Calculated properties

We ran HSEsol on Zn4Cd2SnO8 (I4/mmm) (remark: doubtful: it includes the strain energy of another functional's geometry) and found that its E_mix (ref. Cd6SnO8 and Zn6SnO8, both Fm-3m) is 78.92 meV per atom.